Simulation summary

At the r2SCAN+rVV10 level, a (101̄0) slab of YPtNi (P6̄2m) (5.9 Å thick) shows a work function Φ of 3.53 eV.
At the PBEsol level, a (100) slab of CePtSi (I4₁md) (8.1 Å thick) shows a work function Φ of 3.65 eV.
According to HSE06, the (110) surface of AuSn5P4 (I4/mmm) (11.1 Å film) has a work function Φ of 4.53 eV.
At the LDA level, a (112̄0)-oriented slab of RuAgCu₂ (about 8 Å thick, with platinum in place of the outermost silver) shows a work function Φ of 4.99 eV.
According to r2SCAN, a (110) slab of HfRuCoAl (F4̄3m) (4.3 Å thick) has a work function Φ of 4.34 eV.
According to rev-vdW-DF2, a (100) slab of Sr₄Au₂N (I4/mmm) (12.6 Å thick) has a work function Φ of 2.61 eV.
According to r2SCAN+rVV10, the (010) surface of ScTeSe (Cmcm) (14.5 Å film) has a work function Φ of 6.38 eV.
At the HSE06 level, a (10-10) film of Ca2MgRh3 (about 10 Å thick (on the ordered crystal's own axes), with Ba for the outermost Ca) shows a work function Φ of 2.04 eV.
At the HSE06 level, a (101̄0) slab of AuCu₅ (P6̄2m) (3.9 Å thick) (remark: doubtful) shows a work function Φ of 4.51 eV.
At the PBEsol level, a (110) slab of WRu₃CoSi₅ (P4mm) (8.2 Å thick) (remark: doubtful: the k-mesh, or the interpolation on it, may be too coarse) shows a work function Φ of 4.89 eV.
According to r2SCAN, the (001) surface of Ta3WMo8 (Immm) (9.5 Å film) has a work function Φ of 4.04 eV.
At the HSE06 level, a (110) slab of Au₂Al (Cmc2₁) (9.6 Å thick) shows a work function Φ of 4.55 eV.
According to HSE06, a (101̄0) slab of Sc₆AgTe₂ (P6̄2m) (13.5 Å thick) has a work function Φ of 3.61 eV.
According to PBEsol, a (100)-oriented slab of Ta₃W₂Mo (film thickness ~8 Å, plane indexed on the ordered lattice, Ru replacing the outermost W atoms) has a work function Φ of 4.11 eV.
According to PBEsol, a (010) slab of NiV₂Se₄ (C2/m) (8.3 Å thick) has a work function Φ of 4.92 eV.
According to rev-vdW-DF2, the (10-10) surface of ScS (P63/mmc) (6.1 Å film) has a work function Φ of 3.89 eV.
At the PBEsol level, a (010) slab of Mn₂B (Fddd) (3.5 Å thick) (remark: doubtful) shows a work function Φ of 4.27 eV.
Experiment gives Mn (bcc) a work function of 4.1 eV. At the HSE06 level, a (010) slab of Mn (Cmcm) (13.7 Å thick) shows a work function Φ of 4.58 eV.
At the MGGAC level, a (110) slab of RuNi₄ (I4/m) (11.9 Å thick) shows a work function Φ of 4.75 eV.
At the r2SCAN level, a (001) slab of IrInO₄ (P2₁/c) (10.5 Å thick) (remark: doubtful: the smearing may have much effect on the result) shows a work function Φ of 5.76 eV.
According to PBEsol, a (101̄0) slab of Mg₃La₃Au₂In (P6̄2m) (6.5 Å thick) has a work function Φ of 2.85 eV.
According to HISS, the (101) surface of Mn3B2 (P4/mbm) (5.1 Å film) (remark: doubtful) has a work function Φ of 4.10 eV.
At the HSE06 level, a (111) slab of L12 PtNi₃ (Pm3̄m) (6.2 Å thick) (remark: doubtful) shows a work function Φ of 4.50 eV.
At the r2SCAN+rVV10 level, a (110) slab of MgZrCo₂ (Fm3̄m) (8.6 Å thick) shows a work function Φ of 4.17 eV.
At the PBEsol level, a (111) slab of Pd₆Ag₂B (Fm3̄m) (18.5 Å thick) shows a work function Φ of 5.06 eV.
According to BEEF-vdW, the (10-10) surface of TaNiSi (P-62m) (10.6 Å film) has a work function Φ of 4.12 eV.
According to optB88-vdW, a (001) slab of Pt₂AuAg₈ (C2/m) (18.3 Å thick) has a work function Φ of 4.79 eV.
According to PBEsol, the (010) surface of RhBi2 (P-1) (12.8 Å film) has a work function Φ of 4.20 eV.
At the rev-vdW-DF2 level, a (100) slab of MgLaIrGe₂ (I4̄m2) (12.5 Å thick) shows a work function Φ of 3.73 eV.
According to PBEsol, a (110) slab of Sr₂In₃Bi₂ (C2/m) (4.7 Å thick) has a work function Φ of 3.20 eV.
According to r2SCAN, a (001) slab of IrSbP (P2₁/c) (8.6 Å thick) has a work function Φ of 4.77 eV.
According to PBEsol, the (001) surface of TaNb3O8 (Immm) (10.5 Å film) has a work function Φ of 3.81 eV.